AuPbAsO₄ in P-1 / r2SCAN+rVV10 / CBM effective mass 0.66 m₀
In₃GaAlP₅ in Cm / r2SCAN / CBM effective mass 0.13 m₀
CsAlSi in P6₃/mmc / rMGGAC / CBM effective mass 0.25 m₀
Be₂Cd₃SeS₄ in Cm / PBEsol / CBM effective mass 0.20 m₀
Cs2La2ZnCdSe6 in Amm2 / PBEsol / CBM effective mass 0.27 m₀
TlGaO₂Cl₂ in C2/c / r2SCAN+D3(BJ) / CBM effective mass 0.31 m₀
K3BrCl2F6 in C2/m / HISS / CBM effective mass 0.99 m₀
Hf₂SnGeO₈ in Cmm2 / LMBJ / CBM effective mass 0.56 m₀
TlSeS in P2₁/c / r2SCAN / CBM effective mass 0.69 m₀
Ba₂HfSe₄ in I4/mmm / r2SCAN (remark: doubtful) / CBM effective mass 0.24 m₀
BaSrAlNbO₆ in F-43m / LDA (remark: doubtful) / CBM effective mass 0.85 m₀
Al₂B₂As₃P in Pm / r2SCAN (remark: doubtful) / CBM effective mass 0.30 m₀
SrBe₂P₂ in P-3m1 / BEEF-vdW (remark: doubtful) / CBM effective mass 0.43 m₀
Cd₂PbS₂Te in Imm2 / TPSS (remark: doubtful: it relaxed to a cell whose proportions differ from the given one's by over 8%) / CBM effective mass 0.36 m₀
BaPdTe in F-43m / r2SCAN-L / CBM effective mass 0.13 m₀
BaSrLuAsO₆ in F-43m / r2SCAN / CBM effective mass 0.39 m₀